Crystal; Symmetry; Case; Functional; Calculated energy band gap [eV]
cubic InMg3N; Pm-3m; -; OFR2; 0.00
AlBrI2; P-1; -; r2SCAN+D3(BJ)+SOC; 3.32
tetragonal Ga2CaSiN4; I-42m; at a pressure of 6 GPa; HSE03; 3.11
half-Heusler IrNbGe; F-43m; -; N12-SX; 1.37